First-principles data

## gas-phase electron-impact dissociative ionization e + CrOBr3 → CrBr3⁺ + O + 2e
ωB97M-V//ωB97X-D3(BJ) results
remark: not checked against measurements; unsure, as CCSD(T) disagrees; a ground state's spin is unsure; spin-contaminated
thermochemical onset at 0 K: 13.63 eV

## isolated neutral Ti–As atom pair, positive sign corresponds to δ+ on As, lowest electronic state obtained
scalar-relativistic r2SCAN results
μ(R = 0.6 Å): -3.31 D
μ(R = 0.7 Å): -3.47 D
μ(R = 0.8 Å): -4.50 D
μ(R = 0.9 Å): -3.90 D
μ(R = 1 Å): -0.26 D
μ(R = 1.1 Å): -1.16 D

## gas-phase dissociative electron attachment e⁻ + BMe3(OH2) → BMe2(OH2)⁻ (as loosely held pieces) + CH3
r2SCAN-D4//ωB97X-D3(BJ) results
remark: not checked against measurements
thermochemical onset at 0 K: 3.62 eV

## an SnS-type monolayer of SnTe, at -1% biaxial strain, relaxed from a polar start
r2SCAN results
remark: not checked against measurements
lattice constant along the armchair (AC) axis: 4.643 Å
a_zigzag: 4.460 Å
vertical centre-to-centre distance between the highest and lowest atoms: 3.04 Å
polar metal displacement (armchair direction): 0.242 Å
in-plane P_2D: 247 pC/m
effective charge per metal atom averaged over the polar displacement: 6.6 e